Calculated properties

crystal	space group	system	method	remark	result
corundum (alumina)	-	Vac_{O}-C_{Al} associate, total magnetization (μB): 1 for q = -2, 0 for q = -3, metastable minimum for q = -2	HSE06	it has rearranged away from the named sites; the same atoms are lower as another defect; one charge is never the lowest (negative U)	configuration-coordinate difference ΔQ between the q = -2 and q = -3 equilibrium geometries 8.55 amu^½ Å; maximum ionic displacement between the -2 and -3 charge states 1.21 Å
N vacancy near the pseudomorphic Al0.5Ga0.5N/GaN(0001) interface	-	N-polar (000-1) GaN/Al0.5Ga0.5N interface 2, 1.5 Å into the Al0.5Ga0.5N, site with 2 Al and 2 Ga bonds	HSE06	one site in one model; this method missed its lab check	configuration-coordinate difference ΔQ between the +3 and +1 charge states 7.4 amu^½ Å
gallium nitride	-	Vac_{N}-Zn_{Ga} associate, total spin moment of 1 μB in the +1 charge state and 0 μB in the 0 charge state	HISS	one charge is never the lowest (negative U)	configuration-coordinate difference ΔQ between the q = +1 and q = 0 equilibrium geometries 3.72 amu^½ Å; maximum ionic displacement between the +1 and 0 charge states 0.27 Å
O vacancy near the interface of HfO2/SiO2 on Si(001) (model 2)	-	amorphous SiO2 at its second interface with HfO2 (interface 3), 1.0 Å into the SiO2, Si coordination 2	HSE06	one site in one model; a metastable level; not converged with the cell's size; this method missed its lab check; includes rebonding	configuration-coordinate difference ΔQ between the +2 and +1 charge states 26.2 amu^½ Å
IGZO	#10	Sn_{Ga}-Li_{Zn} associate, ordered cations, spin moment of 1 μB in the +1 charge state and 0 μB in the 0 charge state	HISS	-	configuration-coordinate difference ΔQ between the q = +1 and q = 0 equilibrium geometries 3.09 amu^½ Å; maximum ionic displacement between the +1 and 0 charge states 0.18 Å
near-interfacial O_i defect in the Al2O3-on-4H-SiC(0001) structure	-	0.4 Å into the amorphous Al2O3 from interface 2, the C face, (000-1), of 4H-SiC against Al2O3, bonded to 3 Si at charge +2, bonded to 2 Al + 1 C at charge -2	HSE06	one site in one model; a metastable level; includes a wider rearrangement of the stack; the defect moves or rebonds away from this site; this method missed its lab check; includes rebonding	configuration-coordinate difference ΔQ between the 0 and -2 charge states 21.6 amu^½ Å
oxygen interstitial near the heterointerface of an amorphous HfO2 film on amorphous InGa3Zn2O8	-	a-HfO2 at 0.0 Å from interface 2, charge state +2: 2 O, charge state -2: 2 Hf + 1 In + 1 Zn	HSE06	one site in one model; the glass itself may hold the carrier; its depth differs with its charge; this method missed its lab check; includes rebonding	configuration-coordinate difference ΔQ between the +2 and +1 charge states 11.0 amu^½ Å
4H-silicon carbide	-	Vac_{Si}-As_{Si} associate, hk configuration on the Si sublattice, M = 1 μB (q = -2) and 0 μB (q = -3), metastable geometry in the -2 charge state	HSE06	-	configuration-coordinate difference ΔQ between the q = -2 and q = -3 equilibrium geometries 0.73 amu^½ Å; maximum ionic displacement between the -2 and -3 charge states 0.07 Å
substitutional N on an O site near the amorphous SiO2/amorphous InGaZnO4 interface	-	distance to interface 1 = 0.3 Å, in a-SiO2, nearest neighbors 1 × In, 1 × Si, 1 × Zn	HSE06	one site in one model; includes a wider rearrangement of the stack; not converged with the cell's size; this method missed its lab check; includes rebonding	configuration-coordinate difference ΔQ between the +1 and -1 charge states 29.5 amu^½ Å
tetragonal SrTiO3	I4/mcm	Tc on Ti's site, net spin 1 μB at charge +2 and 2 μB at charge +1	HISS	depends on the cell's size; may include a distortion of the host itself	configuration-coordinate difference ΔQ between the q = +2 and q = +1 equilibrium geometries 1.67 amu^½ Å; maximum ionic displacement between the +2 and +1 charge states 0.11 Å
quartz (silica)	#154	Zr_{Si}-Ga_{Si} associate, total magnetization (μB): 2 for q = +1, 1 for q = 0, metastable minimum for q = +1	DD-r2SCAN	the same atoms are lower as another defect	configuration-coordinate difference ΔQ between the q = +1 and q = 0 equilibrium geometries 3.57 amu^½ Å; maximum ionic displacement between the +1 and 0 charge states 0.32 Å
rhombohedral lanthanum aluminate	-	point defect Ti_{Al}, total spin moment of 0 μB in the +1 charge state and 1 μB in the 0 charge state	r2SCAN	-	configuration-coordinate difference ΔQ between the q = +1 and q = 0 equilibrium geometries 1.77 amu^½ Å; maximum ionic displacement between the +1 and 0 charge states 0.08 Å
interstitial O near the interface of Al2O3 on cation-terminated In0.5Ga0.5As(001)	-	0.8 Å into the In0.5Ga0.5As from interface 2, the lower cation-terminated (001) face of In0.5Ga0.5As against Al2O3, bonded to 1 As + 1 In at charge 0, bonded to 1 Ga + 2 In at charge -2	HSE06	one site in one model; one charge is only metastable; this method missed its lab check; includes rebonding	configuration-coordinate difference ΔQ between the 0 and -2 charge states 21.2 amu^½ Å
cubic Y2O3	Ia-3	Ni on Y's site, on the Y site with 6 O neighbours at a mean 2.28 Å, net spin 1 μB at charge -2 and 0 μB at charge -3, in a metastable form at charge -3	HSE06	it has rearranged away from the named sites; one charge would lose its carrier to a band	configuration-coordinate difference ΔQ between the q = -2 and q = -3 equilibrium geometries 5.35 amu^½ Å; maximum ionic displacement between the -2 and -3 charge states 0.61 Å
C	Fd-3m	Ge on C's site next to Mg on C's site, net spin 1 μB at charge +1 and 0 μB at charge 0	HSE06	it has rearranged away from the named sites	configuration-coordinate difference ΔQ between the q = +1 and q = 0 equilibrium geometries 0.65 amu^½ Å; maximum ionic displacement between the +1 and 0 charge states 0.10 Å
BN	F-43m	vacancy of N, net spin 1 μB at charge +2 and 0 μB at charge +1	HSE06	-	configuration-coordinate difference ΔQ between the q = +2 and q = +1 equilibrium geometries 1.03 amu^½ Å; maximum ionic displacement between the +2 and +1 charge states 0.15 Å
diamond cubic Si	Fd-3m	interstitial N next to interstitial O, net spin 0 μB at charge +1 and 1 μB at charge 0	HSE06	one charge is never the lowest (negative U)	configuration-coordinate difference ΔQ between the q = +1 and q = 0 equilibrium geometries 4.74 amu^½ Å; maximum ionic displacement between the +1 and 0 charge states 0.80 Å
beta-silicon nitride	#176	point defect Tc_{Si}, total spin moment of 2 μB in the +1 charge state and 1 μB in the 0 charge state	r2SCAN	-	configuration-coordinate difference ΔQ between the q = +1 and q = 0 equilibrium geometries 1.18 amu^½ Å; maximum ionic displacement between the +1 and 0 charge states 0.10 Å
β-gallium oxide	#12	Vac_{O}-Ti_{Ga} associate, with the Ga site 6-coordinated by O (⟨d⟩ = 2.00 Å) and the O site 4-coordinated by Ga (⟨d⟩ = 2.01 Å), net spin moment 1 μ_B at q = +2, 0 μ_B at q = +1, q = +1 metastable	HSE06	one charge is never the lowest (negative U); it has rearranged away from the named sites; the pair isn't bound at some charges	configuration-coordinate difference ΔQ between the q = +2 and q = +1 equilibrium geometries 12.31 amu^½ Å; maximum ionic displacement between the +2 and +1 charge states 1.36 Å
bixbyite In2O3	Ia-3	interstitial F next to interstitial H, net spin 1 μB at charge +1 and 0 μB at charge 0	DD-r2SCAN	-	configuration-coordinate difference ΔQ between the q = +1 and q = 0 equilibrium geometries 3.26 amu^½ Å; maximum ionic displacement between the +1 and 0 charge states 0.19 Å
wurtzite AlN	P63mc	interstitial Al, net spin 1 μB at charge 0 and 0 μB at charge -1, in a metastable form at charge -1	r2SCAN	-	configuration-coordinate difference ΔQ between the q = 0 and q = -1 equilibrium geometries 1.83 amu^½ Å; maximum ionic displacement between the 0 and -1 charge states 0.16 Å
near-interfacial O_i defect in the SiO2-on-4H-SiC(1-100) structure	-	1.8 Å from interface 2 inside 4H-SiC, 1 C + 1 Si bonds in charge state +2, 3 Si bonds in charge state -2	HSE06	one site in one model; one charge is only metastable; includes a wider rearrangement of the stack; the defect moves or rebonds away from this site; this method missed its lab check; includes rebonding	configuration-coordinate difference ΔQ between the 0 and -2 charge states 12.4 amu^½ Å
MgO	Fm-3m	Cd on Mg's site, net spin 1 μB at charge +1 and 0 μB at charge 0	r2SCAN	one charge would lose its carrier to a band	configuration-coordinate difference ΔQ between the q = +1 and q = 0 equilibrium geometries 0.70 amu^½ Å; maximum ionic displacement between the +1 and 0 charge states 0.07 Å
gallium arsenide	-	Vac_{As}-Sn_{Ga} associate, total magnetization (μB): 1 for q = +1, 0 for q = 0, metastable minimum for q = +1	HSE06	one charge is never the lowest (negative U)	configuration-coordinate difference ΔQ between the q = +1 and q = 0 equilibrium geometries 7.76 amu^½ Å; maximum ionic displacement between the +1 and 0 charge states 0.53 Å
monoclinic hafnium oxide	-	point defect Fe_{i}, total spin moment of 3 μB in the +1 charge state and 2 μB in the 0 charge state	HSE06	-	configuration-coordinate difference ΔQ between the q = +1 and q = 0 equilibrium geometries 7.84 amu^½ Å; maximum ionic displacement between the +1 and 0 charge states 0.94 Å
anatase titanium dioxide	-	point defect Cu_{Ti}, total spin moment of 4 μB in the +1 charge state and 3 μB in the 0 charge state	HSE06	the same atoms are lower as another defect	configuration-coordinate difference ΔQ between the q = +1 and q = 0 equilibrium geometries 2.52 amu^½ Å; maximum ionic displacement between the +1 and 0 charge states 0.20 Å
zinc oxide	-	H_{i}-N_{O} associate, total magnetization (μB): 1 for q = +1, 0 for q = 0, metastable minimum for q = 0	DD-r2SCAN	-	configuration-coordinate difference ΔQ between the q = +1 and q = 0 equilibrium geometries 3.86 amu^½ Å; maximum ionic displacement between the +1 and 0 charge states 0.69 Å
hexagonal lanthanum oxide	#164	point defect Sn_{La}, total magnetization (μB): 0 for q = +1, 1 for q = 0, metastable minimum for q = +1	DD-r2SCAN	one charge is never the lowest (negative U)	configuration-coordinate difference ΔQ between the q = +1 and q = 0 equilibrium geometries 3.64 amu^½ Å; maximum ionic displacement between the +1 and 0 charge states 0.20 Å
an O vacancy near the interface of GeO2 on Ge(001)	-	0.9 Å into the amorphous GeO2 from interface 2, at a site bonded to 2 Ge	HSE06	one site in one model; one charge is only metastable; this method missed its lab check; includes rebonding	configuration-coordinate difference ΔQ between the +2 and 0 charge states 13.0 amu^½ Å
interfacial O vacancy in the SiO2/Si(001) model 3	-	site in the amorphous SiO2 film, 4.2 Å off interface 1, CN = 2 (Si)	HSE06	one site in one model; one charge is only metastable; this method missed its lab check; includes rebonding	configuration-coordinate difference ΔQ between the +2 and 0 charge states 10.9 amu^½ Å
monoclinic ZrO2	P21/c	Ni on Zr's site, net spin 2 μB at charge +2 and 1 μB at charge +1, in a metastable form at charge +2	HSE06	the same atoms are lower as another defect	configuration-coordinate difference ΔQ between the q = +2 and q = +1 equilibrium geometries 2.56 amu^½ Å; maximum ionic displacement between the +2 and +1 charge states 0.16 Å
As vacancy near the Al2O3/In-terminated InAs(001) interface	-	8.2 Å into the InAs from interface 2, the lower cation-terminated (001) face of InAs against Al2O3, at a site bonded to 4 In	HSE06	one site in one model; one charge is only metastable; this method missed its lab check; includes rebonding	configuration-coordinate difference ΔQ between the +1 and -1 charge states 19.2 amu^½ Å